Simulation summary

crystal	case	theory	Mg-O(ligand) coordination bond length [Å]	min. Mg–water bond length [Å]	maximum Mg–O(water) bond length [Å]
[Mg(H$_{3}$SiO$_{4}$)(H$_{2}$O)$_{5}$]⁺(aq)	octahedral, singlet, ligand bound by 1 O, protonated at O ×3; ligand, in any protonation state: silicate	B3LYP-D4/C-PCM with no outer waters	1.989	2.105	2.140